First-principles data

[HSE06-D3(BJ)//r²SCAN+rVV10] α-cristobalite SiO2(101), θ(Cl) = 4.9 nm⁻², etch step (*O)3SiCl + H2O(g) → (*O)3Si(OH) + HCl(g) (H2O replacing Cl), lateral cell area of 1.63 nm² (remark: r2SCAN+rVV10 missed its lab check on barriers; a higher saddle may lie on the way): activation energy from the adsorbed state = 0.86 eV, saddle-point energy relative to the separated reactants = 0.65 eV, barrier for the reverse step, starting from the adsorbed products = 1.04 eV, overall barrier including desorption (largest rise from any state to a later one) = 0.86 eV
[RPBE//r²SCAN+rVV10] Si(100)-(2×1):H with one H on each dimer atom, etch step (*Ge)2(*SiH)SiH + HCl(g) → (*Ge)2SiHCl + *SiH2 (HCl breaking the Si-Si dimer bond; Ge in place of two of the site's Si neighbours), lateral cell area of 1.18 nm² (remark: r2SCAN+rVV10 missed its lab check on barriers): activation energy from the adsorbed state = 1.49 eV, saddle-point energy relative to the separated reactants = 1.57 eV, reverse barrier = 2.03 eV, overall activation energy, taken as the largest climb from any state to a later one = 1.57 eV